{"compound": "rhombohedral BiSbSe2Te", "space_group": "#160", "method": "optB88-vdW", "harmonic average of the effective mass of holes over crystal directions [m₀]": 0.121}
{"compound": "monoclinic AlGaS3(001) surface", "space_group": "#12", "system": "6.9 Å film", "method": "PBE", "EA [eV]": 4.78}
{"compound": "orthorhombic AuNi2Ir(110) surface", "space_group": "#47", "system": "4.3 Å film", "method": "LDA", "remark": "doubtful", "electron work function [eV]": 5.55}
{"compound": "tetragonal Fe2LaP2(101) surface", "space_group": "#139", "system": "3.6 Å film", "method": "PBEsol", "remark": "doubtful", "DOS within ~0.2 eV of EF [states/eV per atom]": 1.756}